Calculated properties

PBEsol + Landauer transport predicts that the hcp Ru(0001) / 3 atomic planes of N-terminated rock-salt TiN(111) / CsCl-type RuAl(110) junction (stack listed bottom to top, 12:10:6 surface unit cells, maximum strain 3.8%, twist between close-packed rows of successive crystals 27° then 21°) (remark: the same calculation in r2SCAN missed its lab check on sharp joins of pure metals; an idealized interface) has a RA product of 2.85 fΩ m², a mean electron reflection probability for incidence from the lower Ru of 82.9 %, a mean R for electrons entering the interface from the upper RuAl of 79.1 % and a conductance per area from the Landauer formula of 0.2843 ×10¹⁵ S/m². r2SCAN + Landauer transport predicts that the asymmetric 50° grain boundary (-3 0 1)/(-5 -1 8) in C11b MoSi2 (remark: this method missed its lab check on pure metals' clean boundaries; sensitive to the cell, as the crystal has few channels; a form of nearly equal energy has another resistance) has a RA product of 53.9 fΩ m², an electron reflection coefficient R (mean), (-3 0 1) side incidence of 85.8 %, an electron reflection coefficient R (mean), (-5 -1 8) side incidence of 87.9 % and a conductance per area from the Landauer formula of 0.01611 ×10¹⁵ S/m². PBEsol + Landauer transport gives the Σ3 (55-1)/(117)[1-10] ATGB in CsCl-type RhAl (remark: the same calculation in r2SCAN missed its lab check on pure metals' clean boundaries) a RA product of 3.94 fΩ m², an electron reflection coefficient R (mean), (55-1) side incidence of 61.9 %, an electron reflection coefficient R (mean), (117) side incidence of 65.7 % and a conductance per area from the Landauer formula of 0.1619 ×10¹⁵ S/m². PBEsol + SOC + Landauer transport gives the Σ19 (532)[-111] symmetric tilt grain boundary in CsCl-type IrAl (remark: the same calculation in r2SCAN missed its lab check on pure metals' clean boundaries; may not be converged) a RA product of 7.11 fΩ m², an average reflection probability R of 68.6 % and a conductance per area from the Landauer formula of 0.09649 ×10¹⁵ S/m². LAK + Landauer transport gives an hcp Re bicrystal boundary of symmetric tilt type, GB plane (20-25), tilt axis [1-210] (remark: the same calculation in r2SCAN missed its lab check; a lower structure may exist) a RA product of 0.997 fΩ m², an average reflection probability R of 56.2 % and a conductance per area from the Landauer formula of 0.5642 ×10¹⁵ S/m². LAK + Landauer transport predicts that the CsCl-type NiAl(110) / Ta-terminated rock-salt TaN(111) (3 atomic planes) / CsCl-type NiAl(110) junction (stack listed bottom to top, 8:11:8 surface unit cells, maximum strain 2.4%, twist between close-packed rows of successive crystals 8° then 8°) (remark: the same calculation in r2SCAN missed its lab check on sharp joins of pure metals; an idealized interface) has a RA product of 1.67 fΩ m², an average reflection probability R of 63.1 % and a conductance per area from the Landauer formula of 0.3789 ×10¹⁵ S/m². r2SCAN + Landauer transport predicts that the 50-degree asymmetric boundary where the (-3 0 1) face of one C11b WSi2 grain meets the (-5 -1 8) face of another (remark: this method missed its lab check on pure metals' clean boundaries; a lower structure may exist; sensitive to the cell, as the crystal has few channels) has a RA product of 61.1 fΩ m², an electron reflection coefficient R (mean), (-3 0 1) side incidence of 89.1 %, an electron reflection coefficient R (mean), (-5 -1 8) side incidence of 90.4 % and a conductance per area from the Landauer formula of 0.01469 ×10¹⁵ S/m². r2SCAN + Landauer transport gives the Σ43 (761)[-111] symmetric tilt grain boundary in bcc Ta (remark: this method missed its lab check; may depend on the cell's size) a RA product of 0.499 fΩ m², an average reflection probability R of 46.1 % and a conductance per area from the Landauer formula of 0.9238 ×10¹⁵ S/m². PBEsol + Landauer transport predicts that the Σ67 (337)[1-10] symmetric tilt grain boundary in fcc Al (remark: the same calculation in r2SCAN missed its lab check; a lower structure may exist) has a RA product of 0.293 fΩ m², an average reflection probability R of 30.6 % and a conductance per area from the Landauer formula of 1.044 ×10¹⁵ S/m². r2SCAN + Landauer transport gives an hcp Ru(0001)–N–Ru(0001) junction with 7 N atoms per nm² (stacking from bottom to top, close-packed rows parallel) (remark: this method missed its lab check on sharp joins of pure metals; an idealized interface) a RA product of 0.572 fΩ m², an average reflection probability R of 49.3 % and a conductance per area from the Landauer formula of 0.8610 ×10¹⁵ S/m². PBEsol + Landauer transport gives the fcc Al(111)/TiN(001)/fcc Al(111) junction with 4 atomic layers of rock-salt TiN (stack order bottom-up, domain matching of 12:10:12 surface cells, strains within 3.7%, close-packed directions coincident, electrodes aligned) (remark: the same calculation in r2SCAN missed its lab check on sharp joins of pure metals; an idealized interface) a RA product of 1.75 fΩ m², an average reflection probability R of 71.4 % and a conductance per area from the Landauer formula of 0.4076 ×10¹⁵ S/m². PBEsol + Landauer transport predicts that the CsCl-type RhAl(110) / Ta-terminated rock-salt TaN(111) (7 atomic planes) / CsCl-type RhAl(110) junction (stack listed bottom to top, 8:12:8 surface unit cells, maximum strain 2.9%, twist between close-packed rows of successive crystals 7° then 7°) (remark: the same calculation in r2SCAN missed its lab check on sharp joins of pure metals; an idealized interface; a layer is distorted or partly rebuilt) has a RA product of 11.5 fΩ m², an average reflection probability R of 82.5 % and a conductance per area from the Landauer formula of 0.07183 ×10¹⁵ S/m².